Calculated properties

We ran r²SCAN+rVV10 on In4AlP4As [R3m] (+2% biaxial strain in the (11-20) plane) and found that its CBM effective mass is 0.07 m₀.